Simulation summary

Q: What does r2SCAN+rVV10 give for Bi₉AgLi₂₆ in #193?
A: The formation energy is -0.59 eV per atom.

Task: estimate the r2SCAN meta-GGA result for Cu₂W₅V₃ in #129.
Answer: formation energy -0.05 eV per atom

Q: What does r2SCAN+rVV10 give for ordered RhAs₀.₈P₀.₂ in #14?
A: The formation energy is -0.35 eV per atom.

Task: estimate the r2SCAN meta-GGA result for SrCdHf2O6 in Pmc21.
Answer: formation energy -3.19 eV per atom

Task: estimate the DFT (PBEsol) result for BiCrTb₃Nd₃Te in #174.
Answer: formation energy -0.47 eV per atom

Q: What does r2SCAN meta-GGA give for SrSn4 in R-3m?
A: The formation energy is -0.33 eV per atom.

Q: What does r2SCAN meta-GGA give for Co₂Ti₅B₁₂ in #71?
A: The formation energy is -0.92 eV per atom.

Task: estimate the r2SCAN+rVV10 result for CrPt₃CuS₅ in #2.
Answer: formation energy -0.57 eV per atom

Task: estimate the r2SCAN meta-GGA result for CaCSbF in P21/c.
Answer: formation energy -1.80 eV per atom

Q: What does r2SCAN+rVV10 give for CuAl2SbO6 in C2/m?
A: The formation energy is -2.16 eV per atom.

Q: What does r2SCAN meta-GGA give for CdMgSi in #186?
A: The formation energy is 0.07 eV per atom.

Q: What does r2SCAN+rVV10 give for Ru₂OBr₂Cl₄ in #8?
A: The formation energy is -0.74 eV per atom.

Task: estimate the r2SCAN+U result for TiNi₂BaO₆ in #12.
Answer: formation energy -2.16 eV per atom

Task: estimate the r2SCAN meta-GGA result for UAgO₄ in #65.
Answer: formation energy -2.18 eV per atom

Task: estimate the HSEsol result for In₄CaI₆ in #128.
Answer: formation energy -0.83 eV per atom

Q: What does r2SCAN meta-GGA give for BeB₂C₂ in #9?
A: The formation energy is -0.14 eV per atom.